DFT results

formula & space group & theory & calculated bandgap energy [eV] \\
\hline
TaNbN$_2$ & P$\bar{3}$m1 & r²SCAN+rVV10 & 0.00 \\